Calculated properties

yttrium scandium aluminum nitride (YSc₄AlN₆) in Cm, monoclinic, neutral Y-on-Sc antisite defect (site 2 of 4), 24-atom host supercell, chemical potentials taken from the elemental phases | SCAN (remark: doubtful: it includes the strain energy of another functional's geometry) | ΔE_f 1.0 eV
Nb₄AuSiC₂ in P6̄m2, hexagonal, neutral Si-on-C antisite defect, 32-atom host supercell, chemical potentials taken from the elemental phases | r²SCAN | ΔE_f 3.1 eV
lanthanum iridium telluride (La₆IrTe₂) in P31m, trigonal, neutral Ir-on-Te antisite defect, 27-atom host supercell, chemical potentials taken from the elemental phases | HSE (remark: doubtful: it includes the strain energy of another functional's geometry) | ΔE_f 3.1 eV
indium gallium aluminum antimonide (InGa₂AlSb₄) in P4̄m2, tetragonal, neutral Al-on-Sb antisite defect (next to 2 Ga and 2 In), 32-atom host supercell, chemical potentials taken from the elemental phases | GGA-PBEsol | ΔE_f 1.4 eV
Fe₂B₂O₅ in P1̄, triclinic, neutral Fe-on-B antisite defect (site 1 of 2), 36-atom host supercell, chemical potentials taken from the elemental phases | r²SCAN (remark: doubtful: it includes the strain energy of another functional's geometry) | ΔE_f 4.1 eV
Ga₄PAsSb₂ in Amm2, orthorhombic, neutral Ga interstitial, 32-atom host supercell, chemical potentials taken from the elemental phases | SevenNet-0 (machine-learned potential) | ΔE_f 1.3 eV
vanadium sulfide (V₉S₈) in P1, triclinic, neutral vanadium vacancy (site 9 of 9), V-rich environment, 34 atoms per supercell | r²SCAN | ΔE_f 1.9 eV
hafnium zirconium chromium nitride (Hf₂ZrCr₂N₅) in R3̄m, rhombohedral, neutral N interstitial, 40-atom host supercell, chemical potentials taken from the elemental phases | r2SCAN+rVV10 (remark: doubtful: it includes the strain energy of another functional's geometry) | ΔE_f 1.2 eV
intermetallic ZrCoZn₄ in Pmma, orthorhombic, neutral Co vacancy, 24-atom host supercell, chemical potentials taken from the elemental phases | DFT-LDA (remark: doubtful: it includes the strain energy of another functional's geometry) | ΔE_f 0.5 eV
HfTiSSe3, neutral Ti-on-Hf antisite in a sheet, 36-atom cell, from the pure elements | HSE (remark: doubtful: it includes the strain energy of another functional's geometry) | ΔE_f 0.7 eV
famatinite-type InGa3P4 in I-42m, neutral P-on-Ga antisite (site 1 of 2), 32-atom cell, from the pure elements | PBEsol+D3 (remark: doubtful: it includes the strain energy of another functional's geometry) | ΔE_f 2.4 eV
barium palladium zinc arsenide (Ba₂Pd₄ZnAs₃) in P4̄m2, tetragonal, neutral Zn-on-As antisite defect (5-fold site), 30-atom host supercell, chemical potentials taken from the elemental phases | SevenNet-0 (machine-learned potential) | ΔE_f 0.4 eV
manganese chromium selenide (MnCr₂Se₄) in P1̄, triclinic, neutral H at an interstitial site, 28-atom host supercell, chemical potentials taken from the elemental phases | PET-OMat-S (machine-learned potential) (remark: doubtful) | ΔE_f 1.3 eV
Fe3IrSi4 in R3, neutral Si vacancy (next to 5 Fe, 2 Ir and 6 Si), 32-atom cell, from the pure elements | SevenNet-0 (machine-learned potential) | ΔE_f 1.7 eV
Al₇P₃As₄ in R3m, rhombohedral, neutral Al vacancy (site 1 of 7), 56-atom host supercell, chemical potentials taken from the elemental phases | r2SCAN+rVV10 (remark: doubtful: it includes the strain energy of another functional's geometry) | ΔE_f 4.5 eV
hafnium molybdenum germanide (HfMoGe) in P31m, trigonal, neutral Hf-on-Mo antisite defect, 27-atom host supercell, chemical potentials taken from the elemental phases | PET-OMat-S (machine-learned potential) | ΔE_f -0.1 eV